{"compound": "a-InGaZnO4 at a low density of 5.24 g/cm³", "system": "In atom (bonded to 4 O; to 5 O without the defect; 3.34 Å from the defect) at interstitial H (charge -1; as a hydroxyl; nearest metals Zn at 2.5 Å, In at 2.7 Å, Zn at 2.7 Å, Ga at 3.0 Å and Zn at 3.2 Å)", "method": "DFT (r2SCAN)", "remark": "such values missed their lab check, which had only other elements; a learned potential made the glass; metals trap two of the electrons, and in HSE06 such forms are almost never as stable as charge +1; includes a lasting rearrangement of the glass", "¹¹⁵In NQCC (C_Q) [MHz]": 262, "electric field gradient asymmetry parameter": 0.65}